Simulation summary

- tungsten (W) [Im-3m, cubic], unsupported 0.73-nm-thick nanosheet with (111) faces, made, 8-atomic-layer film with current flowing along [10-1] at 300 K: PBEsol + non-self-consistent spin-orbit coupling on rescaled r2SCAN geometries (remark: not checked against measurements; functionals differ widely on its moments) width-normalized ballistic conductance 6.09 G₀/nm, specific ballistic conductance G_b/A 0.647 ×10¹⁵ S/m², (G_bal/A)/(G_bal/A)_bulk 0.785, fraction of bulk conductivity at the same constant scattering time 0.188